DFT results

PBEsol gives Cd3SSeTe [Cc] a conduction-band effective mass of 0.07 m_0.

rev-vdW-DF2 predicts that SeTe<sub>3</sub>W<sub>2</sub> [P2/m] has a conduction-band effective mass of 0.48 m_0.

r²SCAN gives AgS<sub>2</sub>SeTa [Cmcm] (remark: doubtful: the gap is so narrow that the bands may be inverted) a conduction-band effective mass of 0.42 m_0.

vdW-DF-C09 predicts that Ag<sub>2</sub>GeMgO<sub>4</sub> [I-4] (remark: doubtful: the gap is so narrow that the bands may be inverted) has a conduction-band effective mass of 0.22 m_0.

mTASK predicts that Zn3Cd3S4Se2 [P1] has a conduction-band effective mass of 0.20 m_0.

PBEsol gives Al<sub>4</sub>AsPSb<sub>2</sub> [P3m1] a conduction-band effective mass of 0.21 m_0.

r²SCAN predicts that half-Heusler HfPtPb [F-43m] has a conduction-band effective mass of 0.72 m_0.

PBEsol predicts that CsK<sub>2</sub>PdPtRbTe<sub>4</sub> [P1] (remark: doubtful) has a conduction-band effective mass of 0.49 m_0.

rVV10 predicts that Cu<sub>4</sub>GeS<sub>8</sub>TiZn<sub>2</sub> [Pm] (remark: doubtful) has a conduction-band effective mass of 1.54 m_0.

r²SCAN predicts that Ag<sub>2</sub>CdS<sub>2</sub>Se<sub>2</sub>Si [Fmm2] has a conduction-band effective mass of 0.16 m_0.

PBEsol gives Al<sub>3</sub>AsInP<sub>2</sub>Sb [Cm] a conduction-band effective mass of 0.14 m_0.

PBEsol gives Al<sub>2</sub>AsN [Cm] a conduction-band effective mass of 0.19 m_0.

vdW-DF-cx predicts that tungsten ditelluride [P-6m2] has a conduction-band effective mass of 0.45 m_0.

MS1 gives Ca2LaInSe2S2 [P2/m] (remark: doubtful: the gap is so narrow that the bands may be inverted) a conduction-band effective mass of 0.60 m_0.

vdW-DF2 gives CaBi2S4 [R-3m] a conduction-band effective mass of 0.29 m_0.

HSE06 predicts that Fr2NiH2F2 [Fmmm] has a conduction-band effective mass of 0.98 m_0.

r2SCAN+D3(BJ) predicts that AlGa<sub>3</sub>Mg<sub>4</sub>S<sub>10</sub> [Cm] has a conduction-band effective mass of 0.28 m_0.

HSEsol predicts that Al<sub>3</sub>AsSb<sub>2</sub> [P6<sub>3</sub>mc] has a conduction-band effective mass of 0.14 m_0.

WC predicts that Al<sub>4</sub>GaPSb<sub>4</sub> [Imm2] has a conduction-band effective mass of 0.10 m_0.

mBJ predicts that Ba<sub>2</sub>MnO<sub>6</sub>Zr [Fm-3m] (remark: not the ground state; doubtful) has a conduction-band effective mass of 1.00 m_0.

HSE06+D3 gives a sheet of In4Se3S [P2/m] (2 layers) a conduction-band effective mass of 0.19 m_0.

PBEsol predicts that CdMg<sub>2</sub>S<sub>2</sub>Se [Cmc2<sub>1</sub>] has a conduction-band effective mass of 0.21 m_0.

N12 gives ScInN2 [P3m1] a conduction-band effective mass of 0.22 m_0.

LDA gives Pb<sub>6</sub>SSe<sub>3</sub>Te<sub>2</sub> [C2/m] (remark: doubtful) a conduction-band effective mass of 0.12 m_0.

optB86b-vdW predicts that O<sub>4</sub>PtSn [C2/m] (remark: doubtful) has a conduction-band effective mass of 2.09 m_0.

r²SCAN gives ScSbO4 [P21/c] a conduction-band effective mass of 0.48 m_0.

MS-PBEl gives CrMg<sub>2</sub>N<sub>4</sub>Sr [Pmn2<sub>1</sub>] (remark: doubtful) a conduction-band effective mass of 2.46 m_0.

r²SCAN gives GeBi2S2Te2 [R3m] (remark: doubtful) a conduction-band effective mass of 0.22 m_0.

HISS+SOC gives Ag<sub>6</sub>CsRbS<sub>4</sub> [C2/m] a conduction-band effective mass of 0.48 m_0.

HISS gives HKNaP [P3m1] a conduction-band effective mass of 0.32 m_0.

LDA predicts that Pb<sub>3</sub>Se<sub>2</sub>SnTe<sub>2</sub> [Cm] (remark: doubtful) has a conduction-band effective mass of 0.22 m_0.

TASK predicts that AgAlSiTe<sub>4</sub> [I-4] has a conduction-band effective mass of 0.54 m_0.